DFT results

Calculations on BaHgGe2O6 in P21/c with r2SCAN meta-GGA yield a V/N of 17 Å³/atom.
With r2SCAN meta-GGA, we obtain for Cr1 Mg2 Zr1 in P4/nmm a V/N of 20 Å³/atom.